DFT results

Crystal  Space group  System  Theory  Remark  Result
LiMo2O5(AsO4)  Pmmn  holes  HSE06 with spin–orbit coupling  -  thermopower at 900 K for a doping level of 1e+18 cm⁻³ 834 uV/K; thermopower at 900 K for a doping level of 1e+19 cm⁻³ 636 uV/K; thermopower at 900 K for a doping level of 1e+20 cm⁻³ 438 uV/K; thermopower at 900 K for a doping level of 1e+21 cm⁻³ 240 uV/K
AlB2-type HfB2  -  holes  r2SCAN with spin–orbit coupling  The undoped crystal's own electrons and holes change the coefficient by 10 μV/K or more up to 10²¹ per cm³ at 300 K, up to 10²¹ at 600 K and up to 10²¹ at 900 K, and the second set's often at heavier doping and lower temperature too. Those values, of which some even have their sign reversed, hang on the overlap, and on giving electrons and holes the same relaxation time. r2SCAN can close a real gap. HSE06 gives these bands no gap  thermopower at 900 K for a doping level of 1e+18 cm⁻³ -32 uV/K; thermopower at 900 K for a doping level of 1e+19 cm⁻³ -32 uV/K; thermopower at 900 K for a doping level of 1e+20 cm⁻³ -33 uV/K; thermopower at 900 K for a doping level of 1e+21 cm⁻³ -36 uV/K
Ba2La2O5  Pnma  holes  HSE06 with spin–orbit coupling  -  thermopower at 900 K for a doping level of 1e+18 cm⁻³ 775 uV/K; thermopower at 900 K for a doping level of 1e+19 cm⁻³ 576 uV/K; thermopower at 900 K for a doping level of 1e+20 cm⁻³ 378 uV/K; thermopower at 900 K for a doping level of 1e+21 cm⁻³ 177 uV/K
CaB2O(OH)6·2H2O  P-1  electrons  r2SCAN with spin–orbit coupling  -  thermopower at 900 K for a doping level of 1e+18 cm⁻³ -562 uV/K; thermopower at 900 K for a doping level of 1e+19 cm⁻³ -365 uV/K; thermopower at 900 K for a doping level of 1e+20 cm⁻³ -179 uV/K
Cu3Au-type Pt3Pb  -  holes  r2SCAN with spin–orbit coupling  The undoped crystal's own electrons and holes change the coefficient by 10 μV/K or more up to 10²¹ per cm³ at 300 K, up to 10²¹ at 600 K and up to 10²¹ at 900 K, and the second set's often at heavier doping and lower temperature too. Those values hang on the overlap, and on giving electrons and holes the same relaxation time. HSE06 gives these bands no gap  thermopower at 900 K for a doping level of 1e+18 cm⁻³ 13 uV/K; thermopower at 900 K for a doping level of 1e+19 cm⁻³ 13 uV/K; thermopower at 900 K for a doping level of 1e+20 cm⁻³ 16 uV/K; thermopower at 900 K for a doping level of 1e+21 cm⁻³ 39 uV/K
SrPt4P6  C2/c  holes  HSE06 with spin–orbit coupling  -  thermopower at 900 K for a doping level of 1e+18 cm⁻³ 259 uV/K; thermopower at 900 K for a doping level of 1e+19 cm⁻³ 487 uV/K; thermopower at 900 K for a doping level of 1e+20 cm⁻³ 301 uV/K; thermopower at 900 K for a doping level of 1e+21 cm⁻³ 121 uV/K
Mg4P6ON12  I-43m  holes  HSE06 with spin–orbit coupling  -  thermopower at 900 K for a doping level of 1e+18 cm⁻³ 853 uV/K; thermopower at 900 K for a doping level of 1e+19 cm⁻³ 655 uV/K; thermopower at 900 K for a doping level of 1e+20 cm⁻³ 457 uV/K; thermopower at 900 K for a doping level of 1e+21 cm⁻³ 257 uV/K
YAgTe2  P-421m  holes  r2SCAN with spin–orbit coupling  The undoped crystal's own electrons and holes change the coefficient by 10 μV/K or more up to 10¹⁸ per cm³ at 900 K, and the second set's often at heavier doping and lower temperature too. Those values hang on the gap, and on giving electrons and holes the same relaxation time. r2SCAN usually makes a gap too narrow. HSE06 gives these bands a gap of 1.38 eV  thermopower at 900 K for a doping level of 1e+18 cm⁻³ 610 uV/K; thermopower at 900 K for a doping level of 1e+19 cm⁻³ 431 uV/K; thermopower at 900 K for a doping level of 1e+20 cm⁻³ 245 uV/K; thermopower at 900 K for a doping level of 1e+21 cm⁻³ 113 uV/K